Calculated properties

* hydroxylated m-HfO2(-111) termination (per nm²: 2.3 terminal OH, 2.3 μ-OH, 2.3 H2O), surface Hf atom (bonded to 6 O, and to O of the adsorbate; 2.0 Å below the adsorbate-free surface's top heavy atom) beside adsorbed atomic O, surface coverage 0.76 nm⁻²: r²SCAN on r²SCAN+rVV10 geometries ground-state Bader charge of Hf 2.64 e, Bader charge on Hf in the core-hole state, including the charge of the hole 2.79 e
* Si(001)-(2×1), bare except at the reaction site, reaction F* + H* → HF(g) (recombinative desorption) at the two atoms of one dimer (Si-F and Si-H), slab model with a 2.36 nm² lateral cell: r²SCAN+rVV10 (remark: this method missed its lab check on barriers; a lower path may exist; no saddle was found) activation energy 3.11 eV
* bilayer of H-WSTe (S-W-Te from the bottom) in AbA CbC stacking, atomic planes listed from the bottom, A/B/C for anions and a/b/c for cations: rev-vdW-DF2 (remark: not checked against measurements) potential step (top vacuum minus bottom vacuum) 2528.2 mV, ω_shear (rigid layers) 10.1 cm^-1, LB mode frequency (rigid-layer approximation) 23.8 cm^-1
* Co (cobalt metal) [Fm-3m, #225], freestanding NW (wire axis ∥ [110], D = 0.99 nm), 18 atoms per period: DFT-PBEsol mean change in bond length after relaxation, relative to the as-cut structure -1.4 %, max. NW cross-sectional width (nucleus to nucleus) 9.2 Å
* vitreous Ta3N5, reaction Ta-N + HBr → Ta-Br + H-N of one molecule with one Ta-N bond, representative Ta–N bond of 2.04 Å, attacked Ta 5-coordinated by N, leaving N bonded to 4 Ta at 97°, 98° and 140° to the bond, product state: r²SCAN+rVV10 (remark: a learned potential made the glass; other bonds change too; the molecule splits at another bond first; the attacked bond doesn't fully break) distance between the attacked Ta and the leaving N 2.27 Å, Ta(attacked)–Br(molecule) distance 2.60 Å, separation of the migrating hydrogen from the molecule-derived bromine 2.32 Å, internuclear distance r from the migrating H to the leaving-group N 1.04 Å
* monoclinic β-Ga2O3 (C2/m) with 4.17% of the Ga atoms replaced by Mn (1.6×10²¹ cm⁻³), dopants: neutral and periodic, site neighbors: 6 O, lattice: undoped r2SCAN, site symmetry: m, SOC: off: LAK on r²SCAN geometries (remark: not checked against measurements; another form is close in energy, and other methods may prefer it; other states lie between the host-like edges) theoretical doping-induced band gap change between the host-like band edges 0.102 eV
* excess chlorine atom in a-W4N, in one cell, at the highest saddle of the easiest endless path, with nearby atoms W 2.33, W 2.39, W 2.47, W 2.52, N 2.60, W 2.71, W 2.97 Å away: DFT-r2SCAN (remark: a learned potential made the glass; no mode is imaginary here, as the unstable one also moves the host) ω_min of the three Cl vibrational modes in the frozen-host approximation 165 cm^-1, second-highest of the three vibrational frequencies of Cl in the frozen host 304 cm^-1, highest of the three local vibrational mode (LVM) frequencies of Cl in the frozen host 387 cm^-1
* C dangling bond with three Si neighbors and an added Br atom near the polar 4H-SiC/SiO2 interface, in the 4H-SiC, 0.9 Å away from interface 2 with SiO2, C face (000-1): DFT-HSE06 (remark: one site in one model; the site was built around H, so may be tight; a lower structure may be missing; its depth differs with its charge; not checked against measurements) Br binding energy at fixed charge state q = +1 (free-atom reference, positive = bound) 1.55 eV, Br binding energy at fixed charge state q = 0 (free-atom reference, positive = bound) 1.39 eV, Br binding energy Eb (vs. free atom, positive = bound, EF at the 4H-SiC VBM) 1.41 eV, BE w.r.t. free Br atom (positive = bound, midgap EF in 4H-SiC) 1.39 eV, energy cost of removing the bound Br as a free atom with EF at the conduction band edge of 4H-SiC 0.10 eV
* bare hexagonal La2O3(0001), ordered monolayer of the thiol C10H5F17S (R-SH → RS* + H*, R = 1H,1H,2H,2H-perfluorodecyl, H* on a surface anion), 2.49 molecules per nm², 1 per cell: rev-vdW-DF2 (remark: this kind of calculation missed its lab check; includes a rearrangement of the surface) monolayer height, measured from the uncoated surface's highest atom to the molecules' highest atom with H omitted 11.7 Å
* Ge(100)-(2×1), with one Br on each dimer atom, etch step (*Ge)GeBr3 + HCl(g) → *GeH + GeBr3Cl(g) (HCl breaking the last Ge-Ge back bond; once the site has reacted with 2 Br2), 1.28 nm² cell: HSE06-D3(BJ)//r²SCAN+rVV10 with a ωB97M-V cluster correction (remark: r2SCAN+rVV10 missed its lab check on barriers; a barrierless path may exist; a higher saddle may lie on the way; includes the strain of a crowded layer; may include the relief of strain in an etched pit; other bonds change too; the saddle covers only a later part of the step; the saddle covers only part of the step) backward activation energy Ea,b (adsorbed products as reference) 2.52 eV
* the gas-phase protolysis Hf(OH)3I + H2O → Hf(OH)4 + HI: ωB97X-D3(BJ) singlet TS entropy relative to isolated reactants (T = 298 K, p = 1 bar) -140.7 J/(mol K), zero-point energy correction to the activation enthalpy from separated reactants (singlet pathway) -9.2 kJ/mol
* N vacancy in the near-interface region of SiO2 on polar-face Al0.25Ga0.75N, 0.7 Å into the Al0.25Ga0.75N from interface 2, the N face, (000-1), of Al0.25Ga0.75N against SiO2, at a site bonded to 1 Al + 2 Ga + 1 Si: TASK (remark: one site in one model; the defect moves or rebonds away from this site; the same calculation in HSE06 missed its lab check) effective electron correlation energy, U_eff, of the defect in charge state 0 0.44 eV